DFT results

- BN2Sc (P-6m2, no. 187): DFT-LDA lowest optical phonon at the zone centre (negative if imaginary) -495.3 cm⁻¹
- BeO2Zn (P3m1, no. 156): DFT (PBE) lowest optical phonon at the zone centre (negative if imaginary) 178.9 cm⁻¹, mean electronic relative permittivity 3.850
- Hg2O6SbSc (Fm-3m, no. 225): MACE-MPA-0 (machine-learned potential) lowest optical phonon at the zone centre (negative if imaginary) -255.0 cm⁻¹
- AgZr2 (I4/mmm, no. 139): r2SCAN meta-GGA lowest optical phonon at the zone centre (negative if imaginary) 115.5 cm⁻¹
- Rb2TaNbO6 (P4/mmm): MACE-MPA-0 (machine-learned potential) lowest optical phonon at the zone centre (negative if imaginary) -242.6 cm⁻¹
- InSbSe3, nanosheet: DFT (PBE) lowest optical phonon at the zone centre (negative if imaginary) 25.55 cm⁻¹
- Sc3InGa2N6 (P3m1), -2.4% biaxial strain in the (0001) plane: DFT (PBEsol) lowest optical phonon at the zone centre (negative if imaginary) 78.12 cm⁻¹, mean electronic relative permittivity 9.507, long-wavelength refractive index (mean over directions) 3.083
- Cd4SeTe5Zn2 (Pmm2, no. 25): PET-MAD-S 1.6 (machine-learned potential) lowest optical phonon at the zone centre (negative if imaginary) 28.50 cm⁻¹